BeZn₃S₂Se₂ (R3m, No. 160); GGA-PBEsol; static k value: 9.1
vacancy-ordered double perovskite Rb2TiCl6 (Fm-3m); GGA-PBEsol; static k value: 8.1
K₂Li₂TiSe₄ (C222, No. 21), under +1.5% shear between [100] and [001]; r²SCAN; static k value: 10.7
MgZn₄Se₃Te₂ (R3m, No. 160); GGA-PBEsol (remark: doubtful); static k value: 10.4
Ca₂AgO₆I (R3, No. 146), under uniaxial strain of +1.5% in the [11̄00] direction; GGA-PBEsol; static k value: 9.3
ScIn₃O₆ (R3, No. 146), fixed YIn₃O₆ cell; r²SCAN; static k value: 16.1
InAlSTe (Pm, No. 6), +1% equibiaxial strain in (001), other strain components zero; GGA-PBEsol; static k value: 20.1
NaAg₂BiCl₆ (R3, No. 146); GGA-PBEsol; static k value: 11.2
As₄SiS₈ (F4̄3m, No. 216), pressure: 1 GPa; GGA-PBEsol; static k value: 23.9
NaYSeTe (I2₁2₁2₁, No. 24); GGA-PBEsol (remark: doubtful: it relaxed to a cell whose proportions differ from the given one's by over 8%); static k value: 13.3
SrMg2O3 (Immm); GGA-PBEsol; static k value: 16.8
PbSnZn₂Te₄ (I4̄, No. 82); GGA-PBEsol (remark: doubtful); static k value: 17.2